DFT results

GGA-PBEsol run on RuGaCl6 (#148), +3% biaxial strain in (0001), no Poisson relaxation finished: net magnetization = 0.12 μB/atom
r²SCAN run on Hf2FeN (#166) finished: net magnetization = 0.33 μB/atom
rev-vdW-DF2 run on Mn2SnPb3 (#42), +2.4% biaxial strain in (001), no Poisson relaxation finished: net magnetization = 0.99 μB/atom
revTPSS run on Mn3Fe2Ni (#156) finished: net magnetization = 2.75 μB/atom